Compound & Space group & Case & Functional & Result \\
\hline
MnPtCo3Ni3 & Amm2 & +1% biaxial strain in the (010) plane & PBEsol+DMFT & computed VBM–CBM gap 0.00 eV \\
GaIn$_{5}$P$_{3}$Sb$_{3}$ & Pmm2 & - & LAK & median of the optical transition energies 4.026 eV \\
WNb2ReSe8 & P-6m2 & - & mBEEF & N(E) within ~0.4 eV of E$_{F}$ 0.535 states/eV per atom \\
In$_{3}$MgSr$_{2}$ & Cm & - & r²SCAN & volume per atom 30.1 Å^3/atom \\
HfFr$_{2}$F$_{6}$ & P-3m1 & - & PET-MAD-S 1.6 (machine-learned potential) & volume per atom 21.9 Å^3/atom \\
MnK$_{2}$Cl$_{4}$Br$_{2}$ & I4/mmm & - & DD-r2SCANH & magnetic moment per atom 0.33 μB/atom \\
PbY$_{3}$C & Pm-3m & - & MS2 & N(E) within ~0.2 eV of E$_{F}$ 0.471 states/eV per atom \\
NaRb$_{2}$NF$_{6}$ & Fm-3m & - & r2SCAN+D3(BJ) & harmonic average of the effective mass of holes over crystal directions 6.738 mₑ \\